Computed values

Within DFT-PBE, Co3P in I-4 is found to have a mass per unit volume of 8.01 g/cm^3, a decomposition energy ΔEd (compound minus competing phases) of 89 meV per atom, a cohesive energy per atom of 4.98 eV/atom and a D(EF) of 1.06 per eV per atom.

BaSO4 in Cmcm was studied in DFT-PBE, where its mass per unit volume equals 3.69 g/cm^3, its decomposition energy ΔEd (compound minus competing phases) equals 12 meV per atom and its cohesive energy per atom equals 5.13 eV/atom. Experimentally, BaSO4 (Pnma) has a density of 4.48 g/cm³ (298 K) and a cohesive energy of 2929 kJ/mol (298 K, enthalpy of atomisation at 298.15 K).

CdGaAlTe4 in I-4, No. 82 was studied in DFT-r2SCAN, where its mass per unit volume equals 5.23 g/cm^3, its decomposition energy ΔEd (compound minus competing phases) equals 19 meV per atom and its cohesive energy per atom equals 2.88 eV/atom.

Eu2RhSi3 in Pmm2, No. 25 was studied in DFT-r2SCAN, where its mass per unit volume equals 6.37 g/cm^3, its decomposition energy ΔEd (compound minus competing phases) equals 63 meV per atom, its cohesive energy per atom equals 4.72 eV/atom and its D(EF) equals 0.75 per eV per atom.

Ni(NH3)2Cl2 in Imm2, No. 44 was studied in r²SCAN+rVV10, where its mass per unit volume equals 2.08 g/cm^3, its decomposition energy ΔEd (compound minus competing phases) equals 48 meV per atom and its cohesive energy per atom equals 3.46 eV/atom.

Within DFT-r2SCAN, AgCl in R3m is found to have a mass per unit volume of 4.87 g/cm^3, a decomposition energy ΔEd (compound minus competing phases) of 43 meV per atom and a cohesive energy per atom of 2.68 eV/atom. Experimentally, AgCl (NaCl type, Fm-3m) has a cohesive energy of 127.5 kcal/mol. Experimentally, AgCl (cerargyrite, Fm-3m) has a density of 5.6 g/cm³.

NiAs-type MnSe in P63/mmc was studied in DFT-r2SCAN, where its mass per unit volume equals 5.63 g/cm^3, its decomposition energy ΔEd (compound minus competing phases) equals 14 meV per atom and its cohesive energy per atom equals 3.80 eV/atom. In the lab, MnSe (cubic, Fm-3m) shows a density of 5.35 g/cm³. In the lab, MnSe (α, Fm-3m) shows a cohesive energy of 697.9 kJ/mol (0 K, mass spectrometry).

Within DFT-r2SCAN, Na2MoO4 in Cmcm is found to have a mass per unit volume of 3.29 g/cm^3, a decomposition energy ΔEd (compound minus competing phases) of 36 meV per atom and a cohesive energy per atom of 4.94 eV/atom. In the lab, Na2MoO4 (cubic, H1_1 type, Fd-3m) shows a density of 3.6 g/cm³.

HoAgSe2 in P-421m was studied in DFT-r2SCAN, where its mass per unit volume equals 7.40 g/cm^3 and its decomposition energy ΔEd (compound minus competing phases) equals -9 meV per atom. Experiment gives HoAgSe2 (tetragonal, AgYbS2 type, I41md) a density of 7.42 g/cm³ (X-ray).

NaNi2O4 in P2/m, No. 10 was studied in DFT-r2SCAN, where its mass per unit volume equals 4.47 g/cm^3 and its cohesive energy per atom equals 4.36 eV/atom.

Within DFT-r2SCAN, BaZnTl in P63/mmc, No. 194 is found to have a mass per unit volume of 7.00 g/cm^3, a decomposition energy ΔEd (compound minus competing phases) of 80 meV per atom, a cohesive energy per atom of 2.20 eV/atom and a D(EF) of 0.60 per eV per atom.

Within DFT-r2SCAN, CsFeOSe in C2/m, No. 12 is found to have a mass per unit volume of 4.23 g/cm^3, a decomposition energy ΔEd (compound minus competing phases) of 47 meV per atom and a cohesive energy per atom of 4.02 eV/atom.

Within DFT-PBE, LiAlSi2N4 in Pc, No. 7 is found to have a mass per unit volume of 3.06 g/cm^3 and a cohesive energy per atom of 5.59 eV/atom.

Within DFT-r2SCAN, FeRhIr in Amm2, No. 38 is found to have a mass per unit volume of 14.40 g/cm^3, a decomposition energy ΔEd (compound minus competing phases) of 64 meV per atom, a cohesive energy per atom of 5.84 eV/atom and a D(EF) of 0.77 per eV per atom.

P2NCl7 in C2/m, No. 12 was studied in r²SCAN+D4, where its mass per unit volume equals 1.97 g/cm^3.

Within DFT-r2SCAN, CaCuSi in P63/mmc, No. 194 is found to have a mass per unit volume of 3.63 g/cm^3, a decomposition energy ΔEd (compound minus competing phases) of 11 meV per atom, a cohesive energy per atom of 3.97 eV/atom and a D(EF) of 0.62 per eV per atom.

Within DFT-r2SCAN, CsSrCl3 in Imma, No. 74 is found to have a mass per unit volume of 3.04 g/cm^3, a decomposition energy ΔEd (compound minus competing phases) of 1 meV per atom and a cohesive energy per atom of 3.91 eV/atom.

Within DFT-r2SCAN, Cu2ZnGeS4 in P-42m, No. 111 is found to have a mass per unit volume of 4.41 g/cm^3, a decomposition energy ΔEd (compound minus competing phases) of 14 meV per atom and a cohesive energy per atom of 3.67 eV/atom. In experiments on Cu2ZnGeS4 (orthorhombic wurtz-stannite, Pmn21), the density is 4.37 g/cm³ (observed).

RbFeCl4 in R-3m was studied in r²SCAN+U+rVV10, where its mass per unit volume equals 2.96 g/cm^3.

V4GeSiC2 in P-6m2, No. 187 was studied in DFT-r2SCAN, where its mass per unit volume equals 5.95 g/cm^3, its cohesive energy per atom equals 5.87 eV/atom and its D(EF) equals 0.57 per eV per atom.

Within DFT-r2SCAN, Na2Si3TeO10 in P-1, No. 2 is found to have a mass per unit volume of 4.11 g/cm^3, a decomposition energy ΔEd (compound minus competing phases) of 32 meV per atom and a cohesive energy per atom of 5.28 eV/atom.

NiSn in P6/mmm, No. 191 was studied in DFT-PBE, where its mass per unit volume equals 8.35 g/cm^3, its decomposition energy ΔEd (compound minus competing phases) equals 34 meV per atom, its cohesive energy per atom equals 4.17 eV/atom and its D(EF) equals 0.68 per eV per atom.

BaMg2HgCd in I4mm, No. 107 was studied in DFT-r2SCAN, where its mass per unit volume equals 5.75 g/cm^3, its cohesive energy per atom equals 1.72 eV/atom and its D(EF) equals 0.66 per eV per atom.

Within DFT-PBE, LiB6 in Fm-3m is found to have a mass per unit volume of 2.17 g/cm^3 and a cohesive energy per atom of 5.54 eV/atom.